Computed values

At the PBEsol level, a (11-20) slab of V₂TiC₂ (about 7 Å thick (on the ordered crystal's own axes), with Mo for the outermost Ti) shows a calculated band gap of 0.0 eV.

According to HISS, the (10-10) face of AlSiO₃ (space group P-31m, #162) (16.4 Å film) has an ionization potential of 7.2 eV.

According to r2SCAN+D3(BJ)-ATM+SOC, Nb substituting for Zr in ZrSiC2 (space group P3m1) (1 in 9) (remark: doubtful) has a substitution energy of 0.8 eV.

According to vdW-DF2, aluminum substituting for tin (AlSn) in SnMn₃Ge₂ (space group P6/mmm, #191) (1 in 6) (remark: doubtful: it includes the strain energy of another functional's geometry) has a substitution energy of -0.6 eV.

According to rVV10, ordered ZrS₁.₇₅Se₀.₂₅ (space group Cm, #8) has a bulk modulus of 38 GPa.

At the AM05 level, VCo3Si5 (space group I-4m2) shows a density of states within about 0.4 eV of the Fermi level of 0.377 states/eV per atom.

According to HSE06, the (100) face of Bi₂Ca₂Sr₂S (space group I4/mmm, #139) (5.2 Å film) has an electron affinity of 2.1 eV.

According to TM, SnAu₃Rb (space group R3m, #160) has a volume of 27 Å³ per atom.

At the r2SCAN level, the (110) surface of ScZrRuFe (space group F-43m) (6.7 Å film) shows a net magnetic moment of 0.4 μB per atom.

According to HISS, the (001) surface of PdGeBi (space group C2/m) (15.0 Å film) (remark: doubtful: it includes the strain energy of another functional's geometry) has a surface energy of 0.6 J/m².

According to PBEsol, Pt₄RhPdTa₆ (space group I4/mmm, #139) has a density of states within about 0.4 eV of the Fermi level of 0.622 states/eV per atom, a shear modulus (Hill average) of 117.7 GPa, a Young's modulus (Hill average) of 307.4 GPa, a highest zone-centre vibration of the computed cell of 221.8 cm⁻¹, an energy of mixing from Ta3RhPt2 and Ta3PdPt2 in the P4/mmm structure of -0.831 meV/atom and a Poisson's ratio (Hill average) of 0.305.

According to MACE-MPA-0 (machine-learned potential), InIr₈ (space group I4/mmm, #139) (remark: without LO-TO splitting) has a highest zone-center phonon frequency of 180 cm⁻¹.

According to PBEsol, NaCl-type tin(II) telluride has a shear modulus (Hill average) of 30.21 GPa, a Young's modulus (Hill average) of 74.58 GPa, an elastic constant C11 of 135.8 GPa, an elastic constant C12 of 2.29 GPa, an elastic constant C44 of 16.61 GPa and a Poisson's ratio (Hill average) of 0.234. In the lab, SnTe (Fm-3m) shows a shear modulus of 19.7 GPa (ultrasonic pulse echo), a Young's modulus of 51.2 GPa (ultrasonic pulse echo), a C11 of 112.5 GPa (298 K), a C12 of 7.5 GPa (298 K), a C44 of 9.7 GPa (rock salt, 293 K) and a Poisson's ratio of 0.3 (ultrasonic pulse echo).

According to HSE06, the (100) surface of NaLiSeO4 (space group I-4) (13.2 Å film) has an electron affinity of 2.9 eV.

According to BEEF-vdW, Ag₄TeSeS₄ (space group Cm, #8) (remark: doubtful: it includes the strain energy of another functional's geometry) has an energy of mixing from Ag4TeSe5 and Ag4TeS5 in the I4/m structure of 2.129 meV/atom.

At the PBEsol level, the (001) surface of CsBeF3 (space group P212121) (6.5 Å film) shows an ionization potential of 7.1 eV.